Computed values

Q: What does r2SCAN meta-GGA give for monoclinic Sr2Cd4AlInSi2 (#5)?
A: The volume is 23.9 Å³ per atom.